[DFT (r2SCAN)] TlCu4Te3 (P4/mmm), (001) surface: surface energy = 0.16 J/m2
[r²SCAN+rVV10] SiSe2 (Fdd2): formation energy = -0.49 eV/atom; vs observed: SiSe2 (phase not stated): formation enthalpy = -177.6 kJ/mol (single crystal, 298.15 K, fluorine combustion calorimetry)